DFT results

Task: estimate the r2SCAN result for a (0001)-oriented surface of ScPtSn (P-62c, no. 190) (terminated by Sc3Pt over Pt and, on the other side, terminated by Pt over 3 Sn).
Answer: surface energy γ̄ (mean of top and bottom surfaces) 1.49 J m⁻² and mean surface stress (fxx + fyy)/2 (tension positive) 0.5 N/m